Simulation summary

formula, symmetry, theory, formation energy [eV/atom]
TiBe2H2, P6/mmm, DFT-PBE, -0.15
TiICl2, P-1, r2SCAN+U, -1.57
Cs2PdBr5, I4mm, HSEsol, -1.20
Nb3Ir3Ga2As, I-4m2, DFT (r2SCAN), -0.64
ThMoB4, Cmmm, DFT-PBE, -0.58
NSOF5, Pm, r2SCAN+D4, -1.29
LaYS3 (lanthanum yttrium sulfide), Cmcm, DFT (r2SCAN), -2.48
NaBe2AlO4, P-3m1, DFT (r2SCAN), -2.83
KMn5O10, C2/m, r2SCAN+U, -1.90
ZnGaBS4, I-4, r2SCANh, -0.72
CsTl4I5, Cmcm, r2SCAN+rVV10, -0.92
SrPbP2S6, P2_1, r2SCAN+rVV10, -0.95